Simulation summary

1. orthorhombic CoRh2Se2 [Ibam, #72]: r²SCAN mean Bader charge (Co) 0.33 e, mean Bader charge (Rh) 0.09 e, mean Bader charge (Se) -0.25 e
2. monoclinic Y6Ge3TeSe2 [C2/m, #12]: r²SCAN+rVV10 mean Bader charge (Y) 1.75 e, mean Bader charge (Ge) -2.06 e, mean Bader charge (Te) -1.39 e, mean Bader charge (Se) -1.47 e
3. orthorhombic CsAuUTe3 [Cmcm, #63]: HSE theoretical least direct gap 1.49 eV
4. monoclinic Fr2UO2S2 [C2/m, #12]: r²SCAN shifted to the HSE06 gap + spin-orbit coupling refractive index at long wavelengths 2.07, electronic permittivity 4.28, refractive index at 589 nm 2.22, birefringence at long wavelengths 0.269, birefringence at 589 nm 0.478, onset of direct absorption at 1 per μm 2.50 eV